First-principles data

crystal & symmetry & system & functional & result \\
\hline
CrRu$_{2}$Ga & Fm$\bar{3}$m & - & LDA & lowest optical phonon at the zone centre (negative if imaginary) 193.0 cm⁻¹ \\
Si$_{3}$CGe$_{2}$ & I$\bar{4}$m2 & uniaxial strain ∥ [110]: -3.6% & r2SCAN+rVV10 & volume 16.7 Å³ per atom \\
TaNbAsN & Pmm2 & - & PBEsol & density of states within about 0.2 eV of the Fermi level 0.151 states/eV per atom; shear modulus (Hill average) 129.5 GPa; Young's modulus (Hill average) 328.6 GPa; Poisson's ratio (Hill average) 0.269; longitudinal speed of sound in a polycrystal 6.141 km/s; transverse speed of sound in a polycrystal 3.453 km/s \\
MgCuF$_{4}$ & P2$_{1}$/c & keeping the MgAgF$_{4}$ lattice & PBEsol+DMFT & largest lasting moment of a d shell in the paramagnet 0.981 μB; largest instantaneous moment of a d shell 0.993 μB \\